DFT results

| crystal | space group | system | theory | result | measured |
|---|---|---|---|---|---|
| A15 V3Ge | - | +1.5% uniaxial strain along [110] | vdW-DF3-opt1 | density of states N(E) averaged over approximately EF ± 0.2 eV 1.515 states/eV per atom; ΔE vs. the undeformed cell 0.359 meV per atom; uniaxial normal stress (compression negative) 1.873 GPa | - |
| RePd6Au2 | C2/m | +1% biaxial strain in the (010) plane | LDA | density of states N(E) averaged over approximately EF ± 0.2 eV 1.183 states/eV per atom | - |
| Ru5Ge | Cmmm | - | PBEsol | density of states N(E) averaged over approximately EF ± 0.2 eV 1.064 states/eV per atom | - |
| Y3Ru2In | P4/mmm | - | HSE06 | density of states N(E) averaged over approximately EF ± 0.2 eV 0.416 states/eV per atom | - |
| 2H-tantalum diselenide | P6_3/mmc | -1.2% uniaxial strain along [1-100] | HSE06+D3(BJ) | density of states N(E) averaged over approximately EF ± 0.2 eV 0.635 states/eV per atom; ΔE vs. the undeformed cell 1.404 meV per atom; uniaxial normal stress (compression negative) -1.879 GPa | - |
| ScZr4TiPb4 | P4/m | - | HSE06 | density of states N(E) averaged over approximately EF ± 0.2 eV 0.653 states/eV per atom; GH 52.83 GPa; polycrystalline Young's modulus (Hill) 134.9 GPa; c11 162.0 GPa; c12 73.83 GPa; c13 71.44 GPa | - |
| Cu4Zn3 | Immm | at 5 GPa | HSE06 | density of states N(E) averaged over approximately EF ± 0.2 eV 0.228 states/eV per atom | - |
| TiAl3-type VPt3 | - | - | AM05 | density of states N(E) averaged over approximately EF ± 0.2 eV 0.958 states/eV per atom; mean magnitude of the group velocity on the Fermi surface 3.009 10⁵ m/s; degree of spin polarisation around EF 26.66 %; maximum atom-resolved spin moment 0.531 μB | VPt3 (phase not stated): ordered moment 1 μB (for V, 1.7 K, atomically ordered) |